[transition-state theory on r2SCAN+rVV10 (no better than guessing on published processes)] bare C54-TiSi2(001) versus amorphous SiO2 with 4.1 OH per nm², initial uptake of MoCl5 after the inhibitor butanal (100 Pa; a layer with a one-molecule gap in each cell wherever it stays), precursor at 10 Pa (remark: this method missed its lab check on sticking probabilities; first steps on ideal surfaces, not a film's selectivity; one patch of a glass that a learned potential made; the slab has a lower form; this approach missed its lab check on selectivity): log₁₀ of the uptake-rate ratio of TiSi2(001) to SiO2 at 250 °C = 1.0